| formula | symmetry | system | method | remark | result |
|---|---|---|---|---|---|
| orthorhombic ZrAl | Cmcm | aluminum-on-zirconium antisite defect (Al<sub>Zr</sub>) | PBEsol + defect scattering theory | not checked against measurements | direction-averaged residual resistivity per atomic percent in the dilute limit 39.4 μΩ cm per at.% |
| Pt(111)/w-AlN(0001)/Pt(111) capacitor in short circuit | - | 6 cation planes thick, fcc Pt strained to fit the film, abrupt single-domain model | r2SCAN+rVV10 | not checked against measurements | algebraically smaller principal strain of the electrode made commensurate with the film (compression negative) -3.5 %; algebraically larger principal strain of the electrode made commensurate with the film (compression negative) -3.5 % |
| amorphous phase of In-Ga-Zn-O with 4:2:3 cation stoichiometry | - | In atom (with a share of the trapped electrons; neighbours O at 2.12, 2.13, 2.13 and 2.14 Å; nearest metal In at 2.89 Å; 2.88 Å from the defect) at interstitial H (charge -1; as a hydroxyl; nearest metals Zn at 2.4 Å, Zn at 2.4 Å, Ga at 2.5 Å, Zn at 2.6 Å and Ga at 2.8 Å) | r2SCAN ΔSCF | not checked against measurements; a learned potential made the glass; it may ionize in a larger cell; metals trap two of the electrons, and in HSE06 such forms are almost never as stable as charge +1; without the cell's charged background, about 0.2 eV higher per unit of positive charge | In 3d core-level shift (CLS) from the mean In binding energy in the pristine film -0.46 eV |
| amorphous SiO2 with 4.1 OH per nm² | - | reaction O-H* + Hf(MeCp)2Me(OMe) → O-Hf(MeCp)2Me* + MeOH (Hf(MeCp)2Me(OMe) = methoxo(methyl)bis(methylcyclopentadienyl)hafnium) at a full inhibitor layer of (dimethylamino)trimethylsilane (bound by SiMe3(NMe2) + H* → SiC3H9* + C2H7N; 2.8 per nm²), less one molecule per cell,, 1.45 nm² cell | ωB97M-V//r2SCAN+rVV10 | not checked against measurements; one patch of a glass that a learned potential made; the separated products may be too high; the slab has a lower form | reaction energy from the separated reactants to the separated products 0.02 eV |
| orthorhombic NbNiSi | Pnma | r2SCAN structure, axes b < a < c | r2SCAN + Boltzmann transport with a constant mean free path | this method missed its lab check; a component's sign depends on the scattering that is assumed; the bands' parts of the mean Hall coefficient nearly cancel, so unequal scattering could change even its sign | low-field Hall coefficient R<sub>0</sub> for H ∥ a at T = 295 K 0.883 ×10⁻¹⁰ m³/C; ordinary Hall coefficient for B ∥ b and ω<sub>cτ</sub> ≪ 1 at 295 K (R<sub>H</sub> < 0 for electrons) -1.84 ×10⁻¹⁰ m³/C; initial slope dρ_H/dB of the ordinary Hall resistivity at 295 K for B ∥ c (negative if electron-like) -3.96 ×10⁻¹⁰ m³/C; directional mean of the ordinary Hall coefficient for ω<sub>cτ</sub> ≪ 1 at 295 K (R<sub>H</sub> < 0 for electrons) -1.64 ×10⁻¹⁰ m³/C |
| polar o-ZrO<sub>2</sub> with 25% of the cations replaced by Ti | - | stress-free, one quasi-random Zr24Ti8O64 cell, uniform polarization reversal with the polar and spacer layers swapping roles | r2SCAN+rVV10 | this method missed its lab check; real films switch at far lower fields | intrinsic coercive field from the maximum slope of the switching path, forward 3.7 MV/cm; intrinsic coercive field for backward switching, from the steepest slope of the energy path 8.4 MV/cm |
| gas-phase reaction TeH(hmds) → TeH + hmds | - | hmds: bis(trimethylsilyl)amido | a collision-limit estimate on r2SCAN-D4//PBE0-D3(BJ) | not checked against measurements; spin-orbit coupling is treated only roughly | log10 of an upper bound on the high-pressure rate constant in s⁻¹ at 200 °C -3.8; log10 of an upper bound on the high-pressure rate constant in s⁻¹ at 300 °C 0.0; log10 of an upper bound on the high-pressure rate constant in s⁻¹ at 400 °C 2.7 |
| the gas-phase dissociation SiCpCl3⁺ → SiCpCl2⁺ + Cl | - | - | ωB97M-V//ωB97X-D3(BJ) | not checked against measurements | ΔE of dissociation at 0 K 2.80 eV |
| reaction AlH(CH<sub>3</sub>)<sub>2</sub>Cl* + Ti(CH<sub>3</sub>)Cl<sub>2</sub>* → Ti(CH<sub>3</sub>)<sub>2</sub>Cl<sub>2</sub>* + AlH(CH<sub>3</sub>)Cl* on the Al-terminated Al<sub>3</sub>Ti(110) surface | - | - | harmonic transition-state theory on r2SCAN+rVV10//rev-vdW-DF2 | the same calculation in rev-vdW-DF2 missed its lab check on barriers | log10 of the reverse rate constant in s⁻¹ at 300 °C, per site at unit coverages 4.7 |
| diffusion of the interstitial C along the (211) twin boundary in θ-CuAl2 | - | - | RPBE | not checked against measurements | migration barrier E<sub>m</sub>, [01-1] direction 0.75 eV; E<sub>m</sub> in the plane, perpendicular to [01-1] 0.75 eV; lowest-direction migration energy relative to bulk -0.03 eV; migration barrier in the easiest direction minus the bulk's, plus the segregation energy -0.17 eV |
| single Au atom on a freestanding hexagonal-phase SiO<sub>2</sub> bilayer, pristine | - | - | r2SCAN+rVV10 | this method missed its lab check | E<sub>b</sub> at the lowest-energy site, relative to the free atom (positive = bound) 0.75 eV; relative energy of the permeation transition state (reference: isolated atom) 0.16 eV; energy change on moving one Au atom from the bulk to its most stable site 3.07 eV; energy change on moving one Au atom from the bulk to the transition state for crossing the sheet 3.97 eV |
| Fe adatom on free-standing graphene with a hexavacancy (one six-membered ring missing) whose 6 rim atoms are replaced by O | - | - | rev-vdW-DF2 on r2SCAN+rVV10 geometries | the same calculation in r2SCAN+rVV10 missed its lab check | E<sub>b</sub> at the lowest-energy site, relative to the free atom (positive = bound) 1.08 eV; energy of the most strongly bound site measured from the adatom state on the pristine sheet -0.53 eV |
| clean MgO(100) | - | - | r2SCAN on r2SCAN+rVV10 geometries | - | electronic contribution to the out-of-plane dielectric constant at a thin slab's midplane 3.2 |
| Ir(EtCp)(chd) adsorbed on Ir(111) precovered with 1.2 (EtCp) per nm² | - | 1.61 nm² cell, chd: 1,3-cyclohexadiene | rev-vdW-DF2 | - | shortest adsorbate-to-substrate C–Ir bond distance 2.23 angstrom; shortest adsorbate-to-substrate H–Ir bond distance 1.83 angstrom; max. C-C bond length (adsorbate) 1.54 angstrom; max. Ir-C bond length (adsorbate) 2.30 angstrom; d(C–H) in the adsorbate 1.23 angstrom |
| zinc-blende boron phosphide | - | substitutional tantalum impurity at the boron site (Ta<sub>B</sub>), charge +2, Ta relaxed off the site, no free-carrier scattering, 1e20 defects/cm³ | PBEsol (partly with r2SCAN force constants) + T-matrix and Boltzmann transport | the same calculation in r2SCAN missed its lab check on dopants that give free carriers; from a small supercell, whose images affect the defect strongly | lattice thermal conductivity at 300 K with defect scattering from the mass difference only 124 W/(m·K); lattice thermal conductivity κ<sub>L</sub> at 300 K including only the force-constant perturbation of the defect 194 W/(m·K) |
| nitrogen–lead neutral-atom pair in isolation | - | lowest electronic state found | scalar-relativistic r2SCAN | - | highest occupied orbital eigenvalue ε<sub>H</sub> at 0.2 Å -2.49 eV; highest occupied orbital eigenvalue ε<sub>H</sub> at 0.25 Å -2.50 eV; highest occupied orbital eigenvalue ε<sub>H</sub> at 0.3 Å -2.33 eV; highest occupied orbital eigenvalue ε<sub>H</sub> at 0.35 Å -2.40 eV; highest occupied orbital eigenvalue ε<sub>H</sub> at 0.4 Å -2.72 eV; highest occupied orbital eigenvalue ε<sub>H</sub> at 0.45 Å -3.12 eV |
| SiO<sub>2</sub> on Si<sub>0.75</sub>Ge<sub>0.25</sub>(001) pseudomorphic to Si | - | O atom (bonded to 2 Si at 1.57 to 1.74 Å with an angle of 152°; 3.2 Å from the defect's centre; 2.2 Å into the amorphous SiO2 from the interface) at interstitial H (charge -1; 4.3 Å into the amorphous SiO2 from the interface) in a stack | r2SCAN ΔSCF on HSE06 geometries | atoms' shifts narrowly missed their lab check; one small model of the interface; the alloy is an ordered stand-in | XPS binding-energy shift of O 1s from the same atom's defect-free value -2.20 eV |
| C2H4 adsorbed on bare Rh(111) | - | coverage 1.01 per nm², intact | r2SCAN+rVV10 | this method missed its lab check | E<sub>ads</sub> (negative for stable adsorption) -1.49 eV |
| first transition state in the aqueous cleavage of the Si-C bond of Si(OH)3-CH2OH (a cluster model of a low-k film, as made or after a plasma) by OH⁻ | - | 3 further explicit waters, etchant at 1 mol/L, associative path; at this point: Si-O forms | B3LYP-D4/C-PCM | - | length of the Si–C bond to the leaving group 1.894 angstrom; imaginary frequency magnitude 194 1/cm; interatomic distance r(Si-O) for the developing bond 2.328 angstrom; angle of the bond being formed to the leaving-group bond 82 deg |
| amorphous phase of In-Ga-Zn-O with 2:1:2 cation stoichiometry | - | Ga atom (bonded to 5 O; 2.29 Å from the defect) at interstitial H (charge +1; as a hydroxyl; nearest metals Ga at 2.3 Å, Zn at 2.4 Å, Ga at 2.5 Å, Ga at 2.9 Å and In at 3.3 Å) | r2SCAN meta-GGA | not checked against measurements; a learned potential made the glass; includes a lasting rearrangement of the glass; without the cell's charged background, about 0.2 eV higher per unit of positive charge; with the core hole its sign may differ | initial-state gallium 1s core-electron binding energy minus its mean value in the film without defects 0.20 eV; initial-state ΔBE(Ga 1s) vs. the same atom without the defect -0.01 eV |
| clean RuAl(110) | - | surface Ru atom (bonded to 6 Al and 4 Ru, and to W and Cl of the adsorbate; 0.2 Å above the adsorbate-free surface's top heavy atom; one of 2 alike) beside reacted WCl6 (split into Cl4W (on Al and Ru) and 2 × Cl (on Al and Ru)), coverage 1.00 per nm² | PBEsol ΔSCF on r2SCAN+rVV10 geometries | its lab check passed, but had no case like this; other products may be lower | XPS chemical shift of Ru 3d5/2 from the substrate component 0.77 eV |
| the gas-phase dissociative ionization e⁻ + AuMe(CNMe) → AuMe⁺ + CNMe + 2 e⁻ | - | CNMe: methyl isocyanide | B2GP-PLYP-D3(BJ)//ωB97X-D3(BJ) | not checked against measurements | thermochemical onset at 0 K 11.36 eV |
| amorphous In-Zn-O with In:Zn = 1:3 | - | O atom (bonded to 3 In and 1 Zn; 1.59 Å from the defect) at interstitial H (charge -1; as a hydroxyl; nearest metals In at 2.3 Å, Zn at 2.4 Å, Zn at 2.6 Å, In at 2.7 Å and Zn at 2.7 Å) | r2SCAN meta-GGA | such values missed their lab check; a learned potential made the glass; it may ionize in a larger cell; metals trap two of the electrons, and in HSE06 such forms are almost never as stable as charge +1 | C_Q(¹⁷O) 1.88 MHz; asymmetry parameter of the nuclear quadrupole interaction 0.52 |
| clean TiN(100) | - | (2,4-dimethylpentadienyl)(ethylcyclopentadienyl)ruthenium adsorbed on a full inhibitor layer of bis(dimethylamino)dimethylsilane (bound by SiMe2(NMe2)2 → SiC4H12N* + C2H6N*; 1.1 per nm²), 1.78 nm² cell | transition-state theory on optB88-vdW//r2SCAN+rVV10 | not checked against measurements; its electronic state is in doubt; with estimated vibrations | activation energy for molecular desorption from the Arrhenius equation at 250 °C 0.76 eV; 150 °C rate constant for desorption as the intact molecule, as log10(k/s⁻¹) 9.8; 250 °C rate constant for desorption as the intact molecule, as log10(k/s⁻¹) 11.6; 350 °C rate constant for desorption as the intact molecule, as log10(k/s⁻¹) 12.7 |
| cleavage of the Si-N bond in Si(NH<sub>2</sub>)<sub>3</sub>-NH<sub>2</sub> (Si3N4 cluster model) by aqueous F⁻ in the presence of NH<sub>4</sub>⁺ | - | 3 further explicit waters, etchant at 1 mol/L, its parts already together, associative path | PBE0-D3(BJ)/SMD//B3LYP-D4 | this method missed its lab check; the change with temperature is unreliable; ωB97M-V's Si-N barriers are far below those from measured etch rates | log₁₀(k<sub>TST</sub>/s⁻¹) per bond (80 °C, [preassociated etchant] = 1 M) 5.4 |
| hydroxylated monoclinic HfO<sub>2</sub>(001) surface (7.6 bridging OH/nm²) | - | O atom (in C6H17HfN2O; bonded to H and Hf, and to Hf of the surface) of the adsorbed product of the step O-Hf(NEtMe)3* + H2O → O-Hf(NEtMe)2(OH)* + HNEtMe (earlier: Hf(NEtMe)4 binds at O-H and loses NEtMe as HNEtMe), coverage 0.95 per nm² | HSE06 ΔSCF on r2SCAN+rVV10 geometries | its lab check passed, but had no case like this; the product may have lower forms | O 1s core ionization energy (relative to the vacuum level of the surface with no adsorbate, calibrated using one experimental peak) 536.93 eV; XPS chemical shift of O 1s from the substrate component 1.62 eV |
| tetragonal PbTiO3 | P4mm | interstitial W | DD-RSH-CAM | this charge state isn't settled | closest tungsten–oxygen distance, charge state 0 2.05 angstrom |
| cubic diamond (carbon) | - | interstitial carbon neighboring interstitial carbon (C<sub>i</sub>–C<sub>i</sub>), in its lowest form at each charge | HSE06 hybrid DFT | a charge isn't stable at this strain | ε(+1/0) − E<sub>VBM</sub> at -2% (001) biaxial strain, lowest-energy orientation -0.374 eV; ε(+1/0) − E<sub>VBM</sub> at +2% (001) biaxial strain, lowest-energy orientation -0.372 eV |
| the gas-phase dissociative ionization e⁻ + CH2(SiH3)2 → SiH3CH2SiH2 + H⁺ + 2 e⁻ | - | parent molecule: 1,3-disilapropane | B2GP-PLYP-D3(BJ)//ωB97X-D3(BJ) | not checked against measurements | thermochemical onset at 0 K 17.39 eV |
| CsCl-type NiAl Σ75 (3 -4 0)/(2 -11 10) asymmetric grain boundary (θ = 52.2°) with O solute atoms | - | lowest arrangement found, 3.25 solute atoms per nm² | RPBE | not checked against measurements; a lower structure may exist; may depend on the cell's size | avg. per-solute segregation energy (ref. ground-state site in bulk NiAl, negative = attractive) -2.46 eV |
| Ni(CH2CCH2)Cp adsorbed on Ni-terminated δ-Ni2Si(100) (axes b < a < c) | - | - | rev-vdW-DF2 | this method missed its lab check | E<sub>form</sub> (ref. Ni(s), CH<sub>4</sub>(g), H<sub>2</sub>(g)) 7.26 eV |
| wurtzite GaN with Zn on 25% of the cation sites and Nb on 12.5% of the cation sites | - | stress-free, one quasi-random Ga30Zn12Nb6N48 cell | HSE06 hybrid DFT | not checked against measurements | piezoelectric coupling coefficient k<sub>t</sub>^2 2.5 % |